At the GFN1-xTB (tight binding) level, ordered Ge0.0625Si0.9375 (space group P3m1) (remark: doubtful: the gap is so narrow that the bands may be inverted) shows an effective mass of electrons of 0.32 m_e. As measured, FeNi3 (Pm-3m) has a saturation moment per atom of 1.22 μB (single crystal, 300 K, atomically ordered, volume magnetization). At the r²SCAN+rVV10 level, L12 FeNi3 (space group Pm-3m) shows a magnetic moment per atom of 1.31 μ_B/atom. At the SevenNet-l3i5 (machine-learned potential) level, TaNbO5 (space group P21/m) (ε_biax = +3.6% in the (001) plane) shows a strain energy Es of 40.34 meV/atom and an average in-plane normal stress (+ tensile, − compressive) of 12.62 GPa. At the MEAM (force field) level, CSi7 (space group R3) (-1.5% uniaxial strain along [11-20], other dimensions held) shows a strain energy Es of 2.705 meV/atom and a σ (uniaxial, tension positive) of -3.737 GPa. According to PW91, Na3Cr3GeO8 (space group P2/m) has a magnetic moment per atom of 0.20 μ_B/atom. According to GGA-PBE, a freestanding sheet of As2Se3 (+2.4% in-plane uniaxial strain perpendicular to the shortest lattice vector) has a resulting in-plane strain in the transverse direction of -0.311 %. According to LDA, In2Ga5As7 (space group R3m) has an E_form of -0.27 eV per atom. According to GGA-PBEsol, delta3-MoN (+1.6% biaxial (0001) strain at constant perpendicular cell length) has a near-Fermi-level density of states (DOS, window half-width ≈ 0.4 eV) of 0.397 states/eV per atom, a strain energy Es of 11.58 meV/atom and an average in-plane normal stress (+ tensile, − compressive) of 11.59 GPa. According to GGA-PBEsol, YIn3O6 (space group R3) (remark: doubtful) has a mh* (harmonic average over directions) of 3.283 m_e. According to LDA, MnHg2Te3 (space group Cm) (sheared by +1.5% between the [010] and [001] axes) has a maximum local spin moment of 3.844 Bohr magnetons, a strain energy Es of 0.250 meV/atom and a shear stress component of 0.172 GPa. At the GGA-PBE level, Mg4ZrGeO8 (space group C2/m) shows an E_form of -2.49 eV per atom. At the GGA-PBE level, SnCSi6 (space group P-42m) (-1% biaxial strain in the (001) plane) shows an a-axis length of 5.324 Å, a c of 5.300 Å, a D_calc of 3.308 g/cm³, a ⟨dNN⟩ of 2.167 Å, a shortest Si–neighbor distance in the first coordination shell of 2.019 Å and a longest Si–neighbour distance in the first coordination sphere of 2.368 Å. At the LDA level, cubic WO3 (remark: doubtful) shows a minimum optical phonon frequency ω_min at the Γ point (imaginary modes negative) of -239.5 1/cm. According to Stillinger-Weber (force field), CdZn5S3Te3 (space group P3m1) has a minimum optical phonon frequency ω_min at the Γ point (imaginary modes negative) of 33.29 1/cm. According to GGA-PBE, LiIn2Ge2 (space group I41/amd) has an E_form of 0.04 eV per atom. According to GGA-PBEsol, PbHfTa2Se8 (space group Cm) has a D_calc of 6.822 g/cm³, a ⟨dNN⟩ of 2.490 Å, a unit-cell edge length b of 4.971 Å, a c of 7.313 Å, a ∠(a, c) of the conventional cell of 101.8 degrees and a ⟨d⟩ from the Hf site to its 5 NNs of 2.571 Å.